Simulation summary

| Compound | Space group | System | Method | Remark | Result |
|---|---|---|---|---|---|
| Ca3MgTe4 | Pm-3m | - | r2SCAN | - | volume per atom 31 A^3/atom |
| cubic Cs2RbYH6 | Fm-3m, no. 225 | (100) surface plane | r2SCAN | - | surface energy σ 0.3 J m-2 |
| AsI3 | R-3 | Ge on As's site | r²SCAN+rVV10, against HSE06's band edges | - | acceptor charge transition level referenced to the VBM 0.92 eV; trap depth of the deepest defect level, relative to the nearest band edge 0.92 eV; acceptor-related emission peak energy 1.53 eV; classical barrier for nonradiative carrier capture 1.55 eV |
| tetragonal Zn23Be8SnTe32 | P-42m, no. 111 | (110) surface plane | r2SCAN | - | surface energy σ 0.3 J m-2 |
| tetragonal AgHg2InS4 | I-42m, no. 121 | - | r²SCAN+rVV10 | - | calculated Eg (direct) 0.22 eV |
| tetragonal CrO(PO4) | P4/n, no. 85 | - | SCAN | the magnetic order is undecided | maximum magnetic moment on an individual atom 0.79 μ_B; magnetization 0.15 T; min(E_non-FM) − EFM 0.0 meV per magnetic atom |
| triclinic Si39BC39As | P1, no. 1 | - | r2SCAN | - | G 198 GPa; E-modulus 458 GPa |
| tetragonal ordered Hf0.5Ti0.5C | P4/mmm, no. 123 | - | r2SCAN | - | volume per atom 11 A^3/atom |
| triclinic Cs2W2O7 (cesium ditungstate) | P-1, no. 2 | - | G0W0@r²SCAN (with r²SCAN's spin-orbit coupling added) | - | calculated lowest direct G₀W₀ quasiparticle gap including SOC 7.54 eV; calculated G₀W₀+SOC gap difference Eg(direct) − Eg(fundamental) 0.08 eV |
| tetragonal Cu4O3 | I41/amd, no. 141 | - | r2SCAN | - | E_form -0.6 eV per atom |
| hexagonal Y4Ni17Ru3 | P-62m, no. 189 | - | r2SCAN | - | G 77 GPa; E-modulus 199 GPa |
| trigonal Ni2Te | P-3m1, no. 164 | - | r2SCAN | - | E_form -0.1 eV per atom |
| monoclinic Ba3IrO6 | C2/m, no. 12 | - | PET-OMat corrected by r²SCAN, by classical dynamics | an upper limit | log₁₀ Dtr of O (or upper bound) at 1200 K for a vacancy fraction of 2% on its sublattice (classical MD, DFT-corrected potential) -8.47 cm²/s; log σ_ion (or upper bound) for O at T = 1200 K and 2% O-site vacancy concentration -3.15 log₁₀ of S/cm |
| La2Ir5Ga2 | R-3m | - | r2SCAN | - | E_form -0.8 eV per atom |
| monoclinic ordered PtGe0.5Si0.5 | P21/m, no. 11 | (10-1) surface plane | r2SCAN | - | electron work function 5.0 eV |
| rhombohedral NaSc6OsI12 | R-3, no. 148 | - | r2SCAN | - | bulk modulus B 15 GPa |
| monoclinic Bi3Sb2Cl15 | Cc, no. 9 | - | r²SCAN+rVV10 | - | volume per atom 26 A^3/atom |
| β-gallium selenide | - | - | r²SCAN+D4 | - | net magnetization 0.0 μ_B/atom |
| monoclinic Na3BN2 | P21/c, no. 14 | - | r2SCAN | - | ε_elec from r2SCAN 3.07 |
| MoPt2 | Immm | (101) surface, slab: large | r2SCAN | - | H2O adsorption energy using the regularized-restored SCAN (r²SCAN) functional -0.93 eV; NH3 adsorption energy using the regularized-restored SCAN (r²SCAN) functional -1.35 eV; E_ads(H2O) − E_ads(NH3) (r2SCAN) 0.41 eV |
| cubic HfZn | Pm-3m, no. 221 | (210) surface plane | r2SCAN | - | surface energy σ 2.1 J m-2 |
| tetragonal Si24O48(O2) | I-4m2, no. 119 | - | HSE06 | - | calculated bandgap 5.3 eV |
| hexagonal NaZr4Al3C5Sb2 | P-6m2, no. 187 | - | r2SCAN | - | net magnetization 0.0 μ_B/atom |
| monoclinic OsIrSiP7 | Pc, no. 7 | - | r²SCANh | - | calculated bandgap 1.6 eV |
| Li3Y4AgSe8 | R-3m | - | r2SCAN | - | E_form -1.8 eV per atom |
| tetragonal BeZnGe2As4 | I-4, no. 82 | - | r2SCAN | - | volume per atom 21 A^3/atom |
| Pd17Se15 | Pm-3m | - | r2SCAN | - | G 34 GPa; E-modulus 93 GPa |
| tetragonal HfZr2Si2 | P4/mbm, no. 127 | - | r2SCAN | - | E_form -0.9 eV per atom |
| tetragonal LiCuZnSiS4 | I-4, no. 82 | (100) surface plane, slab: large | the study of adsorption in HSE06+D4 (starting from r²SCAN's structures) | - | CO adsorption energy (HSE06+D4) -0.83 eV |
| triclinic Sr3SnNb8O24 | P-1, no. 2 | - | r2SCAN | - | bulk modulus B 107 GPa |
| cubic Pb2La2O7 | Fd-3m, no. 227 | - | r²SCAN+rVV10 | - | net magnetization 0.0 μ_B/atom |
| cubic Zr5Zn4 | Im-3m, no. 229 | - | r2SCAN | - | ρ 6.98 g/cm3; decomposition energy ΔEd (compound minus competing phases) 55 meV/atom; E_coh 4.05 eV per atom; total DOS at the Fermi energy 0.77 per eV per atom |